| Compound | System | Theory | Remark | Mean ICOHP per Cl-Sn bond, added Cl with 1 Sn neighbors [eV] | ⟨ICOBI⟩(Cl–Sn), added Cl, CN_Sn = 1 |
|---|---|---|---|---|---|
| pristine rutile SnO₂(110) after adsorption of 1.6 HCl/nm² | in-plane supercell area: 1.29 nm2 | r2SCAN+rVV10 | from a provisional projection; sensitive to the slab's thickness | -5.11 | 0.68 |